Computed values

crystal, space group, system, functional, remark, result
In2Al3GaAs4P2, Cm, under 2 GPa pressure, HSE06, -, computed minimum direct band gap 1.516 eV
PdF4 (palladium tetrafluoride), Fdd2, (001)-plane biaxial strain: +2.4%, r²SCAN+D3(BJ)-ATM, without LO-TO splitting, ω_max(Γ) 667 cm^-1
Pd2SeS3, P-3m1, -, rVV10, -, average volume per atom 19 Å3/atom
Cs3RbK2Au3Cl3, Cm, -, r2SCAN, -, "crystal density 4.331 g cm⁻³; mean nearest-neighbour distance 3.325 Å; lattice parameter a 8.301 Å; b-axis lattice constant 14.38 Å; length of lattice vector c 8.555 Å; ∠(a, c) of the conventional cell 108.9 degrees"
Cd2AsBr, I-42d, -, HSE06, without LO-TO splitting, ω_max(Γ) 246 cm^-1
TaTiSi4, F222, -, PBEsol+DMFT, -, maximum dynamically screened moment of a d shell in the paramagnetic state 0.000 Bohr magnetons; largest instantaneous d-shell moment m_inst 1.626 Bohr magnetons; quasiparticle mass enhancement factor m*/mb 1.047
CaMgSi (calcium magnesium silicide), F-43m, -, PBEsol+D3, without LO-TO splitting, ω_max(Γ) 285 cm^-1
SrPdPt2O6, Cmmm, -, PBEsol+DMFT, -, maximum dynamically screened moment of a d shell in the paramagnetic state 0.000 Bohr magnetons; largest instantaneous d-shell moment m_inst 0.847 Bohr magnetons
CdZn5Se3Te3, P3m1, -, HISS+SOC, -, computed band-gap energy 1.0 eV
In2Al2PSb3, R3m, -1% biaxial strain in the (0001) plane, HSE06, -, average volume per atom 29 Å3/atom
SrCaBr2, R-3m, -, PET-MAD-S 1.6 (machine-learned potential), -, compression modulus 15 GPa
SbNO, Cc, "+1% biaxial strain parallel to (001), zero out-of-plane strain", r2SCAN, without LO-TO splitting, ω_max(Γ) 887 cm^-1
Sn2CGe, P6_3mc, -, HSE06, -, compression modulus 79 GPa
Ca4MgTe5, R-3m, -, SCAN, doubtful: it includes the strain energy of another functional's geometry, formation energy per atom -1.7 eV atom⁻¹
Mn6AlGaN2, Fm-3m, -, r2SCAN, without LO-TO splitting, ω_max(Γ) 630 cm^-1
ScZr3Sn2, P-4m2, -, MS0, -, formation energy per atom -0.5 eV atom⁻¹